Calculated properties

| Compound | System | Functional | Remark | Smallest-magnitude principal value of the ¹¹⁵In hyperfine tensor [MHz] | Principal ¹¹⁵In hyperfine coupling constant of intermediate magnitude [MHz] | ¹¹⁵In HFC tensor principal value of greatest magnitude [MHz] |
|---|---|---|---|---|---|---|
| bixbyite In₂O₃ | N incorporated on the O sublattice (N_O), charge +3, spin 1, about C1 symmetry, nucleus: In with 5 O at 2.09 to 2.19 Å, 2.62 Å from the atom with the most spin | HSE06 | the isotropic part lacks core polarization | -29.6 | -41.3 | -42.6 |